Si–O bond rupture on acid hydrolysis of Si(OCH$_2$CH$_3$)$_3$-OCH$_2$CH$_3$ with H$_3$O⁺ in aqueous medium, extra explicit waters: 3, etchant: 1 M, mechanism: associative, path: alternative to the lowest found / LC-ωPBE-D3(BJ)/SMD//B3LYP-D4 (remark: this method missed its lab check; probably too high, as the hydronium must stay beside the bond) / Gibbs energy of activation at 25 °C taken as the largest increase from the reactants or any preceding minimum 86.4 kJ/mol